According to r2SCAN+rVV10, the reaction Ge-Se + H2 → Ge-H + H-Se of one molecule with one Ge-Se bond in amorphous GeSe2 (at one 2.56 Å bond picked for a low transition state, with the attacked Ge bonded to 2 Se, and the leaving Se to 2 Ge at an angle of 111° to the bond, before the molecule comes) (remark: a learned potential made the glass) has an attacked-Ge Bader charge of 0.72 e and a Bader charge q(Se) of the leaving atom of -0.56 e.